DFT results

With DFT (LDA), we obtain for rhombohedral zinc indium sulfide in R3m, no. 160 a lowest zone-center optical phonon frequency (negative if imaginary) of 32.77 cm^-1. With Tersoff (force field), we obtain for 4H-Ge in P63/mmc (-2.4% uniaxial strain along [11-20]) a lowest zone-center optical phonon frequency (negative if imaginary) of 75.57 cm^-1. Calculations on EuAgSF in P4/nmm, no. 129 with DFT-HSE06 yield a lowest zone-center optical phonon frequency (negative if imaginary) of 38.51 cm^-1. Calculations on AgPbSeF in P4/nmm with DFT-PBEsol yield a lowest zone-center optical phonon frequency (negative if imaginary) of 39.49 cm^-1, a relative permittivity ε$_{r}$ (electronic contribution, averaged over directions) of 10.41 and an isotropically averaged refractive index n(λ → ∞) of 3.226. With HSEsol, we obtain for RbCrF$_{6}$ in R$\bar{3}$, no. 148 a lowest zone-center optical phonon frequency (negative if imaginary) of -142.3 cm^-1. Calculations on Pt2S3Se in Pm with rVV10 yield a lowest zone-center optical phonon frequency (negative if imaginary) of 103.9 cm^-1. Calculations on antiperovskite Ca$_{3}$SnO in Pm$\bar{3}$m, no. 221 (ε = -4.5% along [111], all other strain components zero) with DFT-PBEsol yield a lowest zone-center optical phonon frequency (negative if imaginary) of 115.7 cm^-1. With DFT-PBEsol, we obtain for RbY$_{2}$InS$_{4}$ in P$\bar{6}$m2, no. 187 (ε$_{biax}$ = +2% in the (11$\bar{2}$0) plane, all other strains zero) a lowest zone-center optical phonon frequency (negative if imaginary) of 35.61 cm^-1, a relative permittivity ε$_{r}$ (electronic contribution, averaged over directions) of 6.341 and an isotropically averaged refractive index n(λ → ∞) of 2.518. Calculations on C54 RuAl$_{2}$ (ε = +1.5% along [010], all other strain components zero) with DFT (LDA) yield a lowest zone-center optical phonon frequency (negative if imaginary) of 134.0 cm^-1. Calculations on CaZr$_{2}$TeO$_{8}$ in Cmmm, no. 65 with DFT-PBEsol yield a lowest zone-center optical phonon frequency (negative if imaginary) of 97.21 cm^-1. Calculations on YSi$_{2}$Ge$_{2}$ in P$\bar{3}$m1, no. 164 with DFT-PBEsol yield a lowest zone-center optical phonon frequency (negative if imaginary) of 107.7 cm^-1. With DFT-PBEsol, we obtain for Si$_{3}$C in Imm2, no. 44 (lattice parameters set to Ge$_{3}$C values) a lowest zone-center optical phonon frequency (negative if imaginary) of 97.97 cm^-1. With DFT-r2SCAN, we obtain for ordered Sn$_{0.2}$Ge$_{0.8}$ in R3m, no. 160 (at a pressure of 3 GPa) a lowest zone-center optical phonon frequency (negative if imaginary) of 37.89 cm^-1. With MACE-MPA-0 (machine-learned potential), we obtain for TiAg$_{3}$Te$_{4}$ in P$\bar{4}$3m, no. 215 a lowest zone-center optical phonon frequency (negative if imaginary) of 23.28 cm^-1. Calculations on MgMn$_{2}$Au$_{3}$ in P4/mmm, no. 123 with SevenNet-l3i5 (machine-learned potential) (remark: not the ground state; doubtful: it relaxed to a cell whose proportions differ from the given one's by over 8%) yield a lowest zone-center optical phonon frequency (negative if imaginary) of 37.45 cm^-1. With PET-OMAD-S (machine-learned potential), we obtain for W$_{2}$Ru$_{3}$Cu$_{3}$ in Amm2, no. 38 a lowest zone-center optical phonon frequency (negative if imaginary) of 108.0 cm^-1.